Simulation summary

1. HfTi$_2$Zn$_3$ [P4/mmm, No. 123], (101) facet, film thickness 12.0 Å: MS-B86bl calculated band gap E$_g$ 0.00 eV